Computed values

Si(110) with a monolayer of H (one on each outermost Si atom), etch step (*Si)(*SiH)2SiH + H2(g) → (*Si)(*SiH)SiH2 + *SiH2 (H2 breaking the Si-Si chain bond), 1.25 nm² cell by HSE06-D3(BJ)//r2SCAN+rVV10 (remark: not checked against measurements) -> adsorption energy before reaction (negative if bound) -0.05 eV, reaction energy (from the separated reactants to the product) 0.77 eV